Computed values

Formula, Case, Functional, Remark, log10(ν / s⁻¹) of the reaction out of the adsorbed state at 250 °C, "log10 of the first-order rate constant for reaction of the adsorbed species, in s⁻¹, at 250 °C"
bare Mo(110), "reaction [C2H5O]* + Hf(NMe2)4 → NMe2* + [C2H5O]Hf(NMe2)3 (Hf(NMe2)4 = tetrakis(dimethylamido)hafnium) at a full inhibitor layer of ethanol (bound by EtOH → C2H5O* + ½ H2; 5.9 per nm²), less one molecule per cell,, 1.54 nm² cell, gas at 10 Pa", transition-state theory on r²SCAN+rVV10, "not checked against measurements; from a constrained structure, not a true saddle; the reference layer relaxed to a lower form; the top may be a constrained point on the way into the layer; with estimated vibrations", 9.1, -12.7
"Ru (0001), bare", "reaction HfCp(OMe)3 → Hf(C5H5)(OMe)2* + OMe* (HfCp(OMe)3 = (cyclopentadienyl)trimethoxohafnium) at a full inhibitor layer of bis(dimethylamino)dimethylsilane (bound by SiMe2(NMe2)2 → SiC6H17N2* + ½ H2; 1.9 per nm²), 1.57 nm² periodic slab, gas held at 10 Pa", transition-state theory on r²SCAN+rVV10, "not checked against measurements; the inhibitors move aside, over an unknown barrier; with estimated vibrations", 9.1, -14.1
"methylated amorphous SiO2 (a model of SiOCH), with 2.8 Si-CH3 and 1.4 OH per nm², carrying the product of O-H* + Ru(dmbd)(CO)3 → O-Ru(CO)3(dmbd·H)*", "reaction Ru(CO)3(dmbd·H)* + H2 → Ru(CO)2(dmbd·H)(H2)* + CO, 1.45 nm² periodic slab, gas held at 10 Pa", transition-state theory on r²SCAN+rVV10, not checked against measurements; one patch of a glass that a learned potential made; the ligand could probably leave far faster unaided; the saddle may be that of another motion; the slab may have a lower form; with estimated vibrations, 11.5, -2.9
amorphous HfO2 surface bearing 6.7 OH groups per nm², "reaction O-H* + Ru(EtCp)(dmpd) → O-Ru(dmpd)* + EtCpH (Ru(EtCp)(dmpd) = (2,4-dimethylpentadienyl)(ethylcyclopentadienyl)ruthenium), 1.19 nm² periodic slab, gas held at 10 Pa", transition-state theory on r²SCAN+rVV10, this method missed its lab check on sticking probabilities; crowded by its periodic images; one patch of a glass that a learned potential made; with estimated vibrations, 11.9, -7.0
bare TiN(100), "reaction [C6H4N3]* + Ru(EtCp)2 → EtCp* + [C6H4N3]Ru(EtCp)* (Ru(EtCp)2 = bis(ethylcyclopentadienyl)ruthenium) at a full inhibitor layer of benzotriazole (bound by benzotriazole → C6H4N3* + ½ H2; 5.0 per nm²), less one molecule per cell,, 1.78 nm² cell, gas at 10 Pa", transition-state theory on r²SCAN+rVV10, "not checked against measurements; from a constrained structure, not a true saddle; with estimated vibrations", 13.5, -75.5
"Cu (111), bare", "reaction Hacac → C5H7O2* + H* (by C-H scission; Hacac = acetylacetone (enol)), 0.88 nm² periodic slab, gas held at 10 Pa", transition-state theory on r²SCAN+rVV10, this method missed its lab check on sticking probabilities, 11.2, 4.3
amorphous Si3N4 with 4.3×10¹⁴ cm⁻² NH2 and 4.3×10¹⁴ cm⁻² NH, "reaction N-H* + Hf(MeCp)2Me(OMe) → N-Hf(MeCp)2(OMe)* + CH4 (Hf(MeCp)2Me(OMe) = methoxo(methyl)bis(methylcyclopentadienyl)hafnium) at a full inhibitor layer of acetic acid (bound by AcOH + NH2* → C2H3O2* + NH3; 4.3 per nm²), 1.16 nm² periodic slab, gas held at 10 Pa", transition-state theory on r²SCAN+rVV10, not checked against measurements; a spectator ligand has slipped on or left its metal; its edge-sharing tetrahedra may be unusually reactive; one patch of a glass that a learned potential made; the slab has a lower form; with estimated vibrations, 10.2, -14.3
"W (110), bare", "reaction [C4H12NSi]* + Zr(NMe2)4 → NMe2* + [C4H12NSi]Zr(NMe2)3* (Zr(NMe2)4 = tetrakis(dimethylamido)zirconium) at a full inhibitor layer of bis(dimethylamino)dimethylsilane (bound by SiMe2(NMe2)2 → SiC4H12N* + C2H6N*; 1.3 per nm²), 1.48 nm² periodic slab, gas held at 10 Pa", transition-state theory on r²SCAN+rVV10, "not checked against measurements; from a constrained structure, not a true saddle; with estimated vibrations", 8.0, -18.7